First-principles data

According to PBEsol on r²SCAN+rVV10 geometries, an isolated GaN(0001) slab of 3 cation planes built from the P6_3mc wurtzite phase (2×2 in-plane cell, positive termination decorated with F⁻ and negative termination with H⁺, 3 of each per 35 Å²) (remark: not checked against measurements; rough, as the bare film leaves this phase) has an adsorption energy ΔE_ads of HF on the bare slab, normalized per pair of surface charges added (negative if stabilizing) of -2.373 eV.
At the one-shot HSE06 on r²SCAN+rVV10 orbitals and geometries level, an unsupported 6-cation-layer HfO₂ (001) slab cleaved from the tetragonal P42/nmc phase (orientation given for a 3.6 × 3.6 × 5.2 Å bulk cell, each surface carrying 3 adsorbed H₂O per 25 Å²) (remark: the same calculation in r2SCAN+rVV10 missed its lab check; the film left that phase as it relaxed, and what it became depends on the search) shows an adsorption energy per H₂O relative to the bare film (negative if favorable) of -1.056 eV.
According to LDA on r²SCAN+rVV10 geometries, a free-standing (110) film of 2 cation layers cut from tetragonal (P42/nmc) Hf0.5Zr0.5O2 (indexed on a 3.6 × 3.6 × 5.2 Å cell, Hf and Zr in alternate planes, with 2 × (O replaced by 2 F) on each face per 26 Å² cell) (remark: not checked against measurements; the film left that phase as it relaxed, and what it became depends on the search; the bare film was held to its symmetry) has an E_sub per substitution of 2 F for one O on the pristine slab, using HF and producing H₂O (negative when energetically favoured) of -3.898 eV.
At the LDA on r²SCAN+rVV10 geometries level, a free-standing (001) film of 6 cation layers cut from polar orthorhombic (Pca21) ZrO2 (polar axis c, with 2 × (O replaced by 2 F) on each face per 27 Å² cell, faces named by its polarization as cut) (remark: not checked against measurements; the film left that phase as it relaxed, and what it became depends on the search; rough, as the bare film leaves this phase) shows an E_sub per substitution of 2 F for one O on the pristine slab, using HF and producing H₂O (negative when energetically favoured) of -2.920 eV.